Simulation summary

| crystal | case | method | remark | reactant adsorption energy (negative if bound) [eV] |
|---|---|---|---|---|
| (101)-oriented α-cristobalite SiO2 with 4.9 single surface silanol groups per square nanometer | etch step (*O)3Zr(OH) + HCl(g) → (*O)3ZrCl + H2O(g) (HCl replacing OH; Zr in place of the reacting Si atom), 1.63 nm² supercell | RPBE//r²SCAN+rVV10 | not checked against measurements | -0.21 |